Computed values

Task: estimate the DD-PBE0 result for O vacancy in amorphous In–Ga–Zn–O with a cation ratio In:Ga:Zn of 10:1:1 (Fermi level at the conduction band edge, relative to ½O2) (remark: a learned potential made the glass; not checked against measurements).
Answer: standard deviation over samples of the formation energy at the most stable site, charge +2 0.15 eV